DFT results

A Co substitutional on Ru (Co<sub>Ru</sub>) in Al<sub>4</sub>Ni<sub>2</sub>RhRu (space group P4/mmm) (1/4 substitution) was studied in MACE-MPA-0 (machine-learned potential), where its ΔE<sub>sub</sub> equals 0.45 eV.
Within HISS, Ti substituting for Nb in 1T-NbTe2 (space group P-3m1) (1 in 9) is found to have a density of states N(E) averaged over approximately E<sub>F</sub> ± 0.4 eV of 0.447 states/eV per atom.
A neutral missing La atom (v<sub>La</sub>) in Cu<sub>2</sub>LaO<sub>4</sub> (space group I4<sub>1</sub>/a) (periodic cell with 28 atoms) was studied in PBEsol+DMFT, where its largest screened d-shell local moment in the paramagnetic phase equals 0.148 μ_B and its highest instantaneous on-site magnetic moment of the d electrons equals 0.835 μ_B.
Within hybrid DFT (HSE06), a (111)-oriented surface of VK<sub>2</sub>Br<sub>6</sub> (space group Fm-3m) (slab thickness = 11.7 Å) is found to have a largest local spin magnetic moment μ<sub>spin</sub> of 1.082 μ_B.
Within HSEsol, Sc6Ag5Bi (space group C2/m) is found to have a density of states N(E) averaged over approximately E<sub>F</sub> ± 0.4 eV of 0.577 states/eV per atom.
Within r²SCAN+D3(BJ)-ATM, a (010)-oriented surface of PdSc (space group Cmcm) (slab thickness = 9.8 Å) is found to have a density of states N(E) averaged over approximately E<sub>F</sub> ± 0.2 eV of 0.684 states/eV per atom.
Within DFT-LDA, AlGaTe2 (space group Cm) (remark: doubtful: it includes the strain energy of another functional's geometry) is found to have an enthalpy of formation of -0.31 eV per atom.
Within DFT (r2SCAN), a Cl substitutional on O (Cl<sub>O</sub>) (site 2 of 7) in Zn<sub>3</sub>Mg<sub>4</sub>O<sub>7</sub> (space group Imm2) (x_Cl = 7.14%) is found to have a computed largest spacing between adjacent energy levels near the Fermi level of 1.932 eV and a computed occupied-unoccupied gap of 0.000 eV.
Within MACE-MPA-0 (machine-learned potential), barium cuprate (BaCuO<sub>2</sub>) (space group P3<sub>1</sub>21) (remark: without LO-TO splitting) is found to have a highest Γ-point phonon frequency of 543 1/cm.
Within hybrid DFT (HSE06), a Si substitutional on As (Si<sub>As</sub>) in tetragonal Cu<sub>3</sub>AsS<sub>4</sub> (1/4 substitution) (remark: doubtful: it includes the strain energy of another functional's geometry) is found to have a ΔE<sub>sub</sub> of -1.64 eV.
Within vdW-DF2, a neutral Co antisite on the S site (Co<sub>S</sub>) in CoCs<sub>2</sub>S<sub>2</sub>F (space group P-3m1) (periodic cell with 24 atoms) is found to have a net spin magnetisation per cell of 4.998 μ_B and a largest local spin magnetic moment μ<sub>spin</sub> of 1.193 μ_B.
Within DFT (r2SCAN), a (11-20)-oriented surface of BiNiTe (space group P3m1) (slab thickness = 12.0 Å) is found to have a surface energy γ of 0.64 J/m2.